the gas-phase ligand exchange SiH3N(CH3)2 + Al(N(CH3)2)3 → SiH2(N(CH3)2)2 + AlH(N(CH3)2)2
functional: transition-state theory with Eckart tunneling on r2SCAN-D4//ωB97X-D3(BJ)
remark: not checked against measurements; a lower saddle may exist; overstated, as the saddle lies below the reactants
log₁₀ of the rate coefficient in cm³ molecule⁻¹ s⁻¹ at 100 °C in the high-pressure limit: -17.1
log₁₀ of the rate coefficient in cm³ molecule⁻¹ s⁻¹ at 200 °C in the high-pressure limit: -17.1
log₁₀ of the rate coefficient in cm³ molecule⁻¹ s⁻¹ at 300 °C in the high-pressure limit: -17.1
log₁₀ of the rate coefficient in cm³ molecule⁻¹ s⁻¹ at 400 °C in the high-pressure limit: -17.0

protonolysis channel of the gas-phase MoCl₄ + (CH₃)₃CNH₂ reaction leading to Mo((CH₃)₃CNH)Cl₃ + HCl
functional: transition-state theory with Eckart tunneling on ωB97M-V//ωB97X-D3(BJ)
remark: this method missed its lab check on rates
log₁₀ of the rate coefficient in cm³ molecule⁻¹ s⁻¹ at 100 °C in the high-pressure limit: -19.3
log₁₀ of the rate coefficient in cm³ molecule⁻¹ s⁻¹ at 200 °C in the high-pressure limit: -18.3
log₁₀ of the rate coefficient in cm³ molecule⁻¹ s⁻¹ at 300 °C in the high-pressure limit: -17.7
log₁₀ of the rate coefficient in cm³ molecule⁻¹ s⁻¹ at 400 °C in the high-pressure limit: -17.1

the gas-phase addition CrO2Cl2 + H2O → CrO(OH)2Cl2
functional: transition-state theory with Eckart tunneling on PBE0-D3(BJ)//ωB97X-D3(BJ)
remark: not checked against measurements; may be far slower at low pressure
log₁₀ of the rate coefficient in cm³ molecule⁻¹ s⁻¹ at 100 °C in the high-pressure limit: -31.4
log₁₀ of the rate coefficient in cm³ molecule⁻¹ s⁻¹ at 200 °C in the high-pressure limit: -27.7
log₁₀ of the rate coefficient in cm³ molecule⁻¹ s⁻¹ at 300 °C in the high-pressure limit: -25.3
log₁₀ of the rate coefficient in cm³ molecule⁻¹ s⁻¹ at 400 °C in the high-pressure limit: -23.5

gas-phase reaction Hf(CH3O)3Cp + Si(NH2)4 → Hf(CH3O)2(NH2)Cp + Si(NH2)3(OCH3), second reactant: a molecular model of an amino group; surface modeled: silicon nitride
functional: transition-state theory with Eckart tunneling on PW6B95-D3(BJ)//ωB97X-D3(BJ)
remark: not checked against measurements; another of the model's groups binds in the highest saddle, which may lie too low; overstated, as the saddle lies below the reactants
log₁₀ of the rate coefficient in cm³ molecule⁻¹ s⁻¹ at 100 °C in the high-pressure limit: -15.8
log₁₀ of the rate coefficient in cm³ molecule⁻¹ s⁻¹ at 200 °C in the high-pressure limit: -16.1
log₁₀ of the rate coefficient in cm³ molecule⁻¹ s⁻¹ at 300 °C in the high-pressure limit: -16.2
log₁₀ of the rate coefficient in cm³ molecule⁻¹ s⁻¹ at 400 °C in the high-pressure limit: -16.2

the gas-phase silylation In(CH3)3 + SiH2Cl2 → In(SiHCl2)(CH3)2 + CH4
functional: transition-state theory with Eckart tunneling on CCSD(T)//ωB97X-D3(BJ)
remark: not checked against measurements; its basis overbinds saddles with such heavy atoms, so the barrier is probably too low
log₁₀ of the rate coefficient in cm³ molecule⁻¹ s⁻¹ at 100 °C in the high-pressure limit: -33.9
log₁₀ of the rate coefficient in cm³ molecule⁻¹ s⁻¹ at 200 °C in the high-pressure limit: -30.1
log₁₀ of the rate coefficient in cm³ molecule⁻¹ s⁻¹ at 300 °C in the high-pressure limit: -27.4
log₁₀ of the rate coefficient in cm³ molecule⁻¹ s⁻¹ at 400 °C in the high-pressure limit: -25.6

the gas-phase ligand exchange Si(OCH3)4 + Al(CH3)3 → Si(CH3)(OCH3)3 + Al(CH3O)(CH3)2
functional: transition-state theory with Eckart tunneling on ωB97M-V//ωB97X-D3(BJ)
remark: not checked against measurements
log₁₀ of the rate coefficient in cm³ molecule⁻¹ s⁻¹ at 100 °C in the high-pressure limit: -20.6
log₁₀ of the rate coefficient in cm³ molecule⁻¹ s⁻¹ at 200 °C in the high-pressure limit: -19.6
log₁₀ of the rate coefficient in cm³ molecule⁻¹ s⁻¹ at 300 °C in the high-pressure limit: -18.9
log₁₀ of the rate coefficient in cm³ molecule⁻¹ s⁻¹ at 400 °C in the high-pressure limit: -18.4

the gas-phase abstraction Ir(acac)(CO)2 + CH3 → Ir(CH3C(O)CHC(CH2)O)(CO)2 + CH4, acac: acetylacetonate
functional: transition-state theory with Eckart tunneling on PW6B95-D3(BJ)//ωB97X-D3(BJ)
remark: not checked against measurements
log₁₀ of the rate coefficient in cm³ molecule⁻¹ s⁻¹ at 100 °C in the high-pressure limit: -16.2
log₁₀ of the rate coefficient in cm³ molecule⁻¹ s⁻¹ at 200 °C in the high-pressure limit: -15.6
log₁₀ of the rate coefficient in cm³ molecule⁻¹ s⁻¹ at 300 °C in the high-pressure limit: -15.2
log₁₀ of the rate coefficient in cm³ molecule⁻¹ s⁻¹ at 400 °C in the high-pressure limit: -14.8

exchange reaction GeCl₄(g) + Al(CH₃)₃(g) → GeCl₃CH₃(g) + Al(CH₃)₂Cl(g)
functional: transition-state theory with Eckart tunneling on ωB97M-V//ωB97X-D3(BJ)
remark: not checked against measurements
log₁₀ of the rate coefficient in cm³ molecule⁻¹ s⁻¹ at 100 °C in the high-pressure limit: -22.2
log₁₀ of the rate coefficient in cm³ molecule⁻¹ s⁻¹ at 200 °C in the high-pressure limit: -20.7
log₁₀ of the rate coefficient in cm³ molecule⁻¹ s⁻¹ at 300 °C in the high-pressure limit: -19.6
log₁₀ of the rate coefficient in cm³ molecule⁻¹ s⁻¹ at 400 °C in the high-pressure limit: -18.8

gas-phase reaction Si(CH3)3(N(CH3)2) + Si(OH)2(OSiH3)2 → Si(CH3)3(OSi(OH)(OSiH3)2) + HN(CH3)2, second reactant: a molecular model of a geminal silanol; surface modeled: silica
functional: transition-state theory with Eckart tunneling on ωB97M-V//ωB97X-D3(BJ)
remark: not checked against measurements
log₁₀ of the rate coefficient in cm³ molecule⁻¹ s⁻¹ at 100 °C in the high-pressure limit: -21.2
log₁₀ of the rate coefficient in cm³ molecule⁻¹ s⁻¹ at 200 °C in the high-pressure limit: -20.5
log₁₀ of the rate coefficient in cm³ molecule⁻¹ s⁻¹ at 300 °C in the high-pressure limit: -20.0
log₁₀ of the rate coefficient in cm³ molecule⁻¹ s⁻¹ at 400 °C in the high-pressure limit: -19.7

gas-phase reaction MoOF4 + Si(OH)(OSiH3)3 → Mo(OSi(OSiH3)3)(OH)F4, second reactant: a molecular model of a lone silanol; surface modeled: silica
functional: transition-state theory with Eckart tunneling on PBE0-D3(BJ)//ωB97X-D3(BJ) (ωB97X-V for some structures)
remark: not checked against measurements
log₁₀ of the rate coefficient in cm³ molecule⁻¹ s⁻¹ at 100 °C in the high-pressure limit: -26.8
log₁₀ of the rate coefficient in cm³ molecule⁻¹ s⁻¹ at 200 °C in the high-pressure limit: -24.7
log₁₀ of the rate coefficient in cm³ molecule⁻¹ s⁻¹ at 300 °C in the high-pressure limit: -23.3
log₁₀ of the rate coefficient in cm³ molecule⁻¹ s⁻¹ at 400 °C in the high-pressure limit: -22.2

the gas-phase ligand exchange SiHCl3 + Al(CH3)3 → SiCl3CH3 + AlH(CH3)2
functional: transition-state theory with Eckart tunneling on r2SCAN-D4//ωB97X-D3(BJ)
remark: not checked against measurements
log₁₀ of the rate coefficient in cm³ molecule⁻¹ s⁻¹ at 100 °C in the high-pressure limit: -25.7
log₁₀ of the rate coefficient in cm³ molecule⁻¹ s⁻¹ at 200 °C in the high-pressure limit: -23.5
log₁₀ of the rate coefficient in cm³ molecule⁻¹ s⁻¹ at 300 °C in the high-pressure limit: -22.0
log₁₀ of the rate coefficient in cm³ molecule⁻¹ s⁻¹ at 400 °C in the high-pressure limit: -21.0

gas-phase protolysis Rh(Me-amd)(CO)2 + HCOOH → Rh(HCOO)(CO)2 + HMe-amd, HMe-amd: N,N'-dimethylacetamidine, Me-amd: N,N'-dimethylacetamidinate
functional: transition-state theory with Eckart tunneling on PBE0-D3(BJ)//ωB97X-D3(BJ)
remark: the same calculation in ωB97M-V missed its lab check on rates; overstated, as the saddle lies below the reactants
log₁₀ of the rate coefficient in cm³ molecule⁻¹ s⁻¹ at 100 °C in the high-pressure limit: -16.4
log₁₀ of the rate coefficient in cm³ molecule⁻¹ s⁻¹ at 200 °C in the high-pressure limit: -16.2
log₁₀ of the rate coefficient in cm³ molecule⁻¹ s⁻¹ at 300 °C in the high-pressure limit: -16.1
log₁₀ of the rate coefficient in cm³ molecule⁻¹ s⁻¹ at 400 °C in the high-pressure limit: -16.0

the gas-phase addition VOCl3 + SiH4 → V(SiH3)(OH)Cl3
functional: transition-state theory with Eckart tunneling on r2SCAN-D4//ωB97X-D3(BJ)
remark: not checked against measurements; may be far slower at low pressure
log₁₀ of the rate coefficient in cm³ molecule⁻¹ s⁻¹ at 100 °C in the high-pressure limit: -36.0
log₁₀ of the rate coefficient in cm³ molecule⁻¹ s⁻¹ at 200 °C in the high-pressure limit: -31.4
log₁₀ of the rate coefficient in cm³ molecule⁻¹ s⁻¹ at 300 °C in the high-pressure limit: -28.2
log₁₀ of the rate coefficient in cm³ molecule⁻¹ s⁻¹ at 400 °C in the high-pressure limit: -26.0

exchange reaction Ga(CH₃)₃(g) + SiH₂I₂(g) → Ga(CH₃)₂I(g) + SiH₂ICH₃(g)
functional: transition-state theory with Eckart tunneling on r2SCAN-D4//ωB97X-D3(BJ)
remark: not checked against measurements
log₁₀ of the rate coefficient in cm³ molecule⁻¹ s⁻¹ at 100 °C in the high-pressure limit: -27.1
log₁₀ of the rate coefficient in cm³ molecule⁻¹ s⁻¹ at 200 °C in the high-pressure limit: -24.5
log₁₀ of the rate coefficient in cm³ molecule⁻¹ s⁻¹ at 300 °C in the high-pressure limit: -22.8
log₁₀ of the rate coefficient in cm³ molecule⁻¹ s⁻¹ at 400 °C in the high-pressure limit: -21.6

vapor-phase conversion of Ru(CH₂CHCHCH₂)(CO)₂ into RuH(CH₂CHCHCH₂)(NH₂)(CO)₂ via NH₃ oxidative addition
functional: transition-state theory with Eckart tunneling on r2SCAN-D4//ωB97X-D3(BJ)
remark: the same calculation in ωB97M-V missed its lab check on rates; part of the path wasn't followed, so the barrier may be higher; may be far slower at low pressure
log₁₀ of the rate coefficient in cm³ molecule⁻¹ s⁻¹ at 100 °C in the high-pressure limit: -26.1
log₁₀ of the rate coefficient in cm³ molecule⁻¹ s⁻¹ at 200 °C in the high-pressure limit: -23.5
log₁₀ of the rate coefficient in cm³ molecule⁻¹ s⁻¹ at 300 °C in the high-pressure limit: -21.8
log₁₀ of the rate coefficient in cm³ molecule⁻¹ s⁻¹ at 400 °C in the high-pressure limit: -20.5

gas-phase reaction Al(CH3)3 + Si(NH2)(OSiH3)3 → Al(CH3)2(NH2) + Si(CH3)(OSiH3)3, second reactant: a molecular model of an amino group on oxide; surface modeled: silicon oxynitride
functional: transition-state theory with Eckart tunneling on PW6B95-D3(BJ)//ωB97X-D3(BJ)
remark: not checked against measurements
log₁₀ of the rate coefficient in cm³ molecule⁻¹ s⁻¹ at 100 °C in the high-pressure limit: -20.3
log₁₀ of the rate coefficient in cm³ molecule⁻¹ s⁻¹ at 200 °C in the high-pressure limit: -19.7
log₁₀ of the rate coefficient in cm³ molecule⁻¹ s⁻¹ at 300 °C in the high-pressure limit: -19.2
log₁₀ of the rate coefficient in cm³ molecule⁻¹ s⁻¹ at 400 °C in the high-pressure limit: -18.9

the gas-phase ligand exchange TaI5 + SiH2Cl2 → TaHI4 + SiHCl2I
functional: transition-state theory with Eckart tunneling on r2SCAN-D4//ωB97X-D3(BJ)
remark: not checked against measurements
log₁₀ of the rate coefficient in cm³ molecule⁻¹ s⁻¹ at 100 °C in the high-pressure limit: -25.4
log₁₀ of the rate coefficient in cm³ molecule⁻¹ s⁻¹ at 200 °C in the high-pressure limit: -23.4
log₁₀ of the rate coefficient in cm³ molecule⁻¹ s⁻¹ at 300 °C in the high-pressure limit: -22.0
log₁₀ of the rate coefficient in cm³ molecule⁻¹ s⁻¹ at 400 °C in the high-pressure limit: -21.0

vapor-phase conversion of IrCl(CO)₂ into IrH(OH)Cl(CO)₂ via H₂O oxidative addition
functional: transition-state theory with Eckart tunneling on r2SCAN-D4//ωB97X-D3(BJ)
remark: the same calculation in ωB97M-V missed its lab check on rates; may be far slower at low pressure
log₁₀ of the rate coefficient in cm³ molecule⁻¹ s⁻¹ at 100 °C in the high-pressure limit: -16.2
log₁₀ of the rate coefficient in cm³ molecule⁻¹ s⁻¹ at 200 °C in the high-pressure limit: -15.8
log₁₀ of the rate coefficient in cm³ molecule⁻¹ s⁻¹ at 300 °C in the high-pressure limit: -15.4
log₁₀ of the rate coefficient in cm³ molecule⁻¹ s⁻¹ at 400 °C in the high-pressure limit: -15.1

protonolysis channel of the gas-phase Al(CH₃)₃ + CH₃CH(CH₃)OH reaction leading to Al(CH₃CH(CH₃)O)(CH₃)₂ + CH₄
functional: transition-state theory with Eckart tunneling on CCSD(T)//ωB97X-D3(BJ)
remark: the same calculation in ωB97M-V missed its lab check on rates; overstated, as the saddle lies below the reactants
log₁₀ of the rate coefficient in cm³ molecule⁻¹ s⁻¹ at 100 °C in the high-pressure limit: -12.6
log₁₀ of the rate coefficient in cm³ molecule⁻¹ s⁻¹ at 200 °C in the high-pressure limit: -13.1
log₁₀ of the rate coefficient in cm³ molecule⁻¹ s⁻¹ at 300 °C in the high-pressure limit: -13.4
log₁₀ of the rate coefficient in cm³ molecule⁻¹ s⁻¹ at 400 °C in the high-pressure limit: -13.6

gas-phase ligand exchange Cu(Me-amd) + BH3 → CuH + BH2N(C(CH3)(NCH3))(CH3), Me-amd: N,N'-dimethylacetamidinate
functional: transition-state theory with Eckart tunneling on CCSD(T)//ωB97X-D3(BJ)
remark: not checked against measurements; in ωB97M-V at 300 °C it's limited by collisions, so only an upper bound; overstated, as the saddle lies below the reactants; the pair may be trapped as a complex; its basis overbinds saddles with such heavy atoms, so the barrier is probably too low
log₁₀ of the rate coefficient in cm³ molecule⁻¹ s⁻¹ at 100 °C in the high-pressure limit: -9.2
log₁₀ of the rate coefficient in cm³ molecule⁻¹ s⁻¹ at 200 °C in the high-pressure limit: -9.2
log₁₀ of the rate coefficient in cm³ molecule⁻¹ s⁻¹ at 300 °C in the high-pressure limit: -9.1
log₁₀ of the rate coefficient in cm³ molecule⁻¹ s⁻¹ at 400 °C in the high-pressure limit: -9.1

gas-phase reaction HfCp2Cl2 + HOSiH2OSiH2OH → Hf(OSiH2OSiH2OH)Cp2Cl + HCl, second reactant: a molecular model of a pair of neighbouring silanols; surface modeled: silica
functional: transition-state theory with Eckart tunneling on ωB97M-V//ωB97X-D3(BJ)
remark: not checked against measurements; a proton relay through the neighboring OH wasn't searched, and can be far lower; a lower saddle may exist; overstated, as the saddle lies below the reactants
log₁₀ of the rate coefficient in cm³ molecule⁻¹ s⁻¹ at 100 °C in the high-pressure limit: -15.8
log₁₀ of the rate coefficient in cm³ molecule⁻¹ s⁻¹ at 200 °C in the high-pressure limit: -16.2
log₁₀ of the rate coefficient in cm³ molecule⁻¹ s⁻¹ at 300 °C in the high-pressure limit: -16.4
log₁₀ of the rate coefficient in cm³ molecule⁻¹ s⁻¹ at 400 °C in the high-pressure limit: -16.6

homogeneous gas reaction of WOCl₄ with CO yielding WCl₄ and CO₂ by transfer of an oxygen atom
functional: transition-state theory with Eckart tunneling on ωB97M-V//ωB97X-D3(BJ)
remark: this method missed its lab check on rates; part of the path wasn't followed, so the barrier may be higher; needs a change of spin, so may be far slower; a far lower saddle may exist; strong spin-orbit coupling is left out
decadic logarithm of the infinite-pressure rate coefficient in cm³ s⁻¹ molecule⁻¹ for the singlet route at 100 °C: -37.6
decadic logarithm of the infinite-pressure rate coefficient in cm³ s⁻¹ molecule⁻¹ for the singlet route at 200 °C: -32.5
decadic logarithm of the infinite-pressure rate coefficient in cm³ s⁻¹ molecule⁻¹ for the singlet route at 300 °C: -29.2
decadic logarithm of the infinite-pressure rate coefficient in cm³ s⁻¹ molecule⁻¹ for the singlet route at 400 °C: -26.8

exchange reaction MoF₆(g) + AlCl₃(g) → MoClF₅(g) + AlCl₂F(g)
functional: transition-state theory with Eckart tunneling on PW6B95-D3(BJ)//ωB97X-D3(BJ) (ωB97X-V for some structures)
remark: not checked against measurements; overstated, as the saddle lies below the reactants
log₁₀ of the rate coefficient in cm³ molecule⁻¹ s⁻¹ at 100 °C in the high-pressure limit: -13.5
log₁₀ of the rate coefficient in cm³ molecule⁻¹ s⁻¹ at 200 °C in the high-pressure limit: -13.6
log₁₀ of the rate coefficient in cm³ molecule⁻¹ s⁻¹ at 300 °C in the high-pressure limit: -13.7
log₁₀ of the rate coefficient in cm³ molecule⁻¹ s⁻¹ at 400 °C in the high-pressure limit: -13.8

gas-phase abstraction Si(CH3)3(N(CH3)2) + H → Si(CH3)3(N(CH2)(CH3)) + H2
functional: transition-state theory with Eckart tunneling on PBE0-D3(BJ)//ωB97X-D3(BJ)
log₁₀ of the rate coefficient in cm³ molecule⁻¹ s⁻¹ at 100 °C in the high-pressure limit: -10.6
log₁₀ of the rate coefficient in cm³ molecule⁻¹ s⁻¹ at 200 °C in the high-pressure limit: -10.6
log₁₀ of the rate coefficient in cm³ molecule⁻¹ s⁻¹ at 300 °C in the high-pressure limit: -10.5
log₁₀ of the rate coefficient in cm³ molecule⁻¹ s⁻¹ at 400 °C in the high-pressure limit: -10.5

the gas-phase abstraction Rh(cod)Cp + OH → Rh(cyclo[CH2CH2CHCHCH2CHCHCH])Cp + H2O, cod: 1,5-cyclooctadiene
functional: transition-state theory with Eckart tunneling on PBE0-D3(BJ)//ωB97X-D3(BJ)
remark: not checked against measurements
log₁₀ of the rate coefficient in cm³ molecule⁻¹ s⁻¹ at 100 °C in the high-pressure limit: -13.7
log₁₀ of the rate coefficient in cm³ molecule⁻¹ s⁻¹ at 200 °C in the high-pressure limit: -13.6
log₁₀ of the rate coefficient in cm³ molecule⁻¹ s⁻¹ at 300 °C in the high-pressure limit: -13.5
log₁₀ of the rate coefficient in cm³ molecule⁻¹ s⁻¹ at 400 °C in the high-pressure limit: -13.3

gas-phase protolysis Ru(EtCp)(dmpd) + HI → Ru(EtCp)I + Hdmpd, Hdmpd: 2,4-dimethyl-1,3-pentadiene, dmpd: 2,4-dimethylpentadienyl
functional: transition-state theory with Eckart tunneling on PBE0-D3(BJ)//ωB97X-D3(BJ)
remark: the same calculation in ωB97M-V missed its lab check on rates; a far lower saddle may exist
log₁₀ of the rate coefficient in cm³ molecule⁻¹ s⁻¹ at 100 °C in the high-pressure limit: -16.8
log₁₀ of the rate coefficient in cm³ molecule⁻¹ s⁻¹ at 200 °C in the high-pressure limit: -15.2
log₁₀ of the rate coefficient in cm³ molecule⁻¹ s⁻¹ at 300 °C in the high-pressure limit: -15.0
log₁₀ of the rate coefficient in cm³ molecule⁻¹ s⁻¹ at 400 °C in the high-pressure limit: -14.8

gas-phase reaction between ReF₆ and atomic H yielding ReF₅ and HF by abstraction
functional: transition-state theory with Eckart tunneling on PBE0-D3(BJ)//ωB97X-D3(BJ)
remark: not checked against measurements; strong spin-orbit coupling is left out
log₁₀ of the rate coefficient in cm³ molecule⁻¹ s⁻¹ at 100 °C in the high-pressure limit: -11.8
log₁₀ of the rate coefficient in cm³ molecule⁻¹ s⁻¹ at 200 °C in the high-pressure limit: -11.5
log₁₀ of the rate coefficient in cm³ molecule⁻¹ s⁻¹ at 300 °C in the high-pressure limit: -11.2
log₁₀ of the rate coefficient in cm³ molecule⁻¹ s⁻¹ at 400 °C in the high-pressure limit: -11.0

gas-phase ligand exchange SiH2I2 + SiH2Cl2 → SiH2ClI + SiH2ClI
functional: transition-state theory with Eckart tunneling on PBE0-D3(BJ)//ωB97X-D3(BJ)
remark: not checked against measurements
log₁₀ of the rate coefficient in cm³ molecule⁻¹ s⁻¹ at 100 °C in the high-pressure limit: -33.7
log₁₀ of the rate coefficient in cm³ molecule⁻¹ s⁻¹ at 200 °C in the high-pressure limit: -29.7
log₁₀ of the rate coefficient in cm³ molecule⁻¹ s⁻¹ at 300 °C in the high-pressure limit: -27.1
log₁₀ of the rate coefficient in cm³ molecule⁻¹ s⁻¹ at 400 °C in the high-pressure limit: -25.2

gas-phase reaction Hf(CH3)2Cp2 + B(OH)(OSiH3)2 → Hf(OB(OSiH3)2)(CH3)2Cp + CpH, second reactant: a molecular model of boron's hydroxyl; surface modeled: silica
functional: transition-state theory with Eckart tunneling on r2SCAN-D4//ωB97X-D3(BJ)
remark: not checked against measurements; part of the path wasn't followed, so the barrier may be higher
log₁₀ of the rate coefficient in cm³ molecule⁻¹ s⁻¹ at 100 °C in the high-pressure limit: -24.9
log₁₀ of the rate coefficient in cm³ molecule⁻¹ s⁻¹ at 200 °C in the high-pressure limit: -23.2
log₁₀ of the rate coefficient in cm³ molecule⁻¹ s⁻¹ at 300 °C in the high-pressure limit: -22.0
log₁₀ of the rate coefficient in cm³ molecule⁻¹ s⁻¹ at 400 °C in the high-pressure limit: -21.1

the gas-phase addition RuO4 + NH3 → RuO2(NH2O)(OH)
functional: transition-state theory with Eckart tunneling on PBE0-D3(BJ)//ωB97X-D3(BJ)
remark: not checked against measurements; part of the path wasn't followed, so the barrier may be higher; may be far slower at low pressure
log₁₀ of the rate coefficient in cm³ molecule⁻¹ s⁻¹ at 100 °C in the high-pressure limit: -23.4
log₁₀ of the rate coefficient in cm³ molecule⁻¹ s⁻¹ at 200 °C in the high-pressure limit: -21.2
log₁₀ of the rate coefficient in cm³ molecule⁻¹ s⁻¹ at 300 °C in the high-pressure limit: -19.7
log₁₀ of the rate coefficient in cm³ molecule⁻¹ s⁻¹ at 400 °C in the high-pressure limit: -18.6

vapor-phase conversion of W(CO)₅ into WH(NH₂)(CO)₅ via NH₃ oxidative addition
functional: transition-state theory with Eckart tunneling on r2SCAN-D4//ωB97X-D3(BJ)
remark: the same calculation in ωB97M-V missed its lab check on rates; may be far slower at low pressure; the pair may be trapped as a complex
log₁₀ of the rate coefficient in cm³ molecule⁻¹ s⁻¹ at 100 °C in the high-pressure limit: -24.1
log₁₀ of the rate coefficient in cm³ molecule⁻¹ s⁻¹ at 200 °C in the high-pressure limit: -21.7
log₁₀ of the rate coefficient in cm³ molecule⁻¹ s⁻¹ at 300 °C in the high-pressure limit: -20.1
log₁₀ of the rate coefficient in cm³ molecule⁻¹ s⁻¹ at 400 °C in the high-pressure limit: -19.0

gas-phase reaction HfCpCl3 + HOSiH2OSiH2OH → Hf(OSiH2OSiH2OH)CpCl2 + HCl, path: proton relay through the neighboring OH; second reactant: a molecular model of a pair of neighbouring silanols; surface modeled: silica
functional: transition-state theory with Eckart tunneling on PW6B95-D3(BJ)//ωB97X-D3(BJ)
remark: not checked against measurements; the direct proton transfer may be lower
log₁₀ of the rate coefficient in cm³ molecule⁻¹ s⁻¹ at 100 °C in the high-pressure limit: -18.4
log₁₀ of the rate coefficient in cm³ molecule⁻¹ s⁻¹ at 200 °C in the high-pressure limit: -18.3
log₁₀ of the rate coefficient in cm³ molecule⁻¹ s⁻¹ at 300 °C in the high-pressure limit: -18.2
log₁₀ of the rate coefficient in cm³ molecule⁻¹ s⁻¹ at 400 °C in the high-pressure limit: -18.1